Computed values

Compound; Symmetry; Case; Functional; Remark; Result
Ru2Ir9Co; P4/mmm; +2.4% biaxial strain in the (001) plane; PBEsol; doubtful; total magnetic moment per atom 0.06 Bohr magnetons per atom
C₁₀H₈N₂S; P1̄; at p = 3 GPa; HSE06+D3(BJ); -; calculated band-gap energy 3.80 eV